DFT results

ordered Hf<sub>0.75</sub>Ti<sub>0.25</sub>Se<sub>2</sub> (Pmm2, no. 25); r²SCAN+D3(BJ) (remark: doubtful: it relaxed to a cell whose proportions differ from the given one's by over 8%); hole conductivity effective mass (directional harmonic mean): 0.302 m_e
Mg2Zn2Se3Te (Cm); revPBE (remark: doubtful); hole conductivity effective mass (directional harmonic mean): 0.354 m_e
ordered AgGa<sub>0.5</sub>Al<sub>0.5</sub>O<sub>2</sub> (C2/m, no. 12), at 10 GPa; mBJ; hole conductivity effective mass (directional harmonic mean): 1.259 m_e
Au<sub>3</sub>SbS<sub>3</sub> (R3c, no. 161); GGA-PBEsol; hole conductivity effective mass (directional harmonic mean): 0.424 m_e
CuNbO3 (R-3c), -3.6% uniaxial strain along [1-100]; LDA (remark: doubtful: the gap is so narrow that the bands may be inverted); hole conductivity effective mass (directional harmonic mean): 1.626 m_e
SnS2, sheet; r²SCAN; hole conductivity effective mass (directional harmonic mean): 0.463 m_e
ordered In<sub>0.25</sub>Al<sub>0.75</sub>P<sub>0.5</sub>As<sub>0.5</sub> (Pmm2, no. 25), +1.6% uniaxial strain along [100]; r²SCAN; hole conductivity effective mass (directional harmonic mean): 0.286 m_e; ΔE vs. the undeformed cell: 2.071 meV per atom; σ<sub>uniaxial</sub> (tensile > 0): 1.807 GPa
ScGaAlN<sub>3</sub> (I4mm, no. 107), -3% biaxial strain in the (001) plane; LDA; hole conductivity effective mass (directional harmonic mean): 0.248 m_e; ΔE vs. the undeformed cell: 23.26 meV per atom; mean in-plane normal stress in the tension-positive convention: -13.74 GPa
ordered WS<sub>0.5</sub>Se<sub>1.5</sub> (Pmn2<sub>1</sub>, no. 31); r²SCAN; hole conductivity effective mass (directional harmonic mean): 0.750 m_e
TiSi<sub>2</sub>O<sub>6</sub> (C2/c, no. 15); GLLB-SC (remark: doubtful); hole conductivity effective mass (directional harmonic mean): 2.351 m_e
SnCdS<sub>2</sub>, two-dimensional structure; GGA-PBE; hole conductivity effective mass (directional harmonic mean): 0.654 m_e
rubidium germanium iodide (Pm-3m, no. 221); TPSS; hole conductivity effective mass (directional harmonic mean): 0.059 m_e